Computed values

Within PET-OMat-S (machine-learned potential), AlIn3SbAs3 (space group Pm, monoclinic) is found to have a lowest optical phonon at the zone centre (negative if imaginary) of 24.57 cm⁻¹.
Within DFT-PBEsol, Al4P2AsSb (space group R3m, rhombohedral) (pressure: 2 GPa) is found to have a lowest optical phonon at the zone centre (negative if imaginary) of 46.04 cm⁻¹, a mean lattice thermal conductivity at 300 K of 19.97 W/(m K), a lattice thermal conductivity across the c axis at 300 K of 25.33 W/(m K) and a mean lattice thermal conductivity at 300 K with a single isotope of each element of 20.09 W/(m K).
YZr2N3 (space group I4/mmm) (+0.5% biaxial strain in the (001) plane) was studied in DFT (r2SCAN), where its lowest optical phonon at the zone centre (negative if imaginary) equals 176.6 cm⁻¹.
Zr6WPt (space group I4/mmm, tetragonal) (uniaxial [110] strain of -2.4%) was studied in DFT-PBEsol, where its lowest optical phonon at the zone centre (negative if imaginary) equals 98.54 cm⁻¹.
HgTa2O6 (space group Imm2, orthorhombic) was studied in GAM, where its lowest optical phonon at the zone centre (negative if imaginary) equals -129.9 cm⁻¹.
Within hybrid DFT (HSE06), Sr2SnPbSi (space group Pm, monoclinic) (+2.4% biaxial strain in (010), no Poisson relaxation) is found to have a lowest optical phonon at the zone centre (negative if imaginary) of 48.42 cm⁻¹.
Pt2RhAl (space group P4/mmm, tetragonal) was studied in optB86b-vdW, where its lowest optical phonon at the zone centre (negative if imaginary) equals 92.90 cm⁻¹.
BaSr2MgSi2O8 (space group P-3m1) was studied in SevenNet-l3i5 (machine-learned potential), where its lowest optical phonon at the zone centre (negative if imaginary) equals 47.64 cm⁻¹.